DFT results

[transition-state theory on optB88-vdW//r2SCAN+rVV10] a-SiO2 (4.1 OH/nm²), (ethylcyclopentadienyl)(pyrrolyl)ruthenium adsorbed on a full inhibitor layer of bis(dimethylamino)dimethylsilane (bound by SiMe2(NMe2)2 + H* → SiC4H12N* + C2H7N; 2.1 per nm²), less one molecule per cell,, 10 Pa gas pressure, 1.45 nm² cell (remark: not checked against measurements; one patch of a glass that a learned potential made; the reference layer relaxed to a lower form; the slab has a lower form; with estimated vibrations): log₁₀ of the equilibrium fractional surface coverage of the undissociated molecule at 250 °C, reactions excluded = -1.7
[transition-state theory on r2SCAN+rVV10] amorphous Al2O3 with 7.2 OH per nm², H2 adsorbed on a full inhibitor layer of benzenethiol (bound by PhSH + OH* → C6H5S* + H2O; 2.7 per nm²), 1.11 nm² cell, gas at 10 Pa (remark: this method missed its lab check on layers' densities and losses; includes a surface proton's move; one patch of a glass that a learned potential made; the reference surface relaxed to a lower form; the slab has a lower form): log₁₀ of the equilibrium fractional surface coverage of the undissociated molecule at 250 °C, reactions excluded = -8.9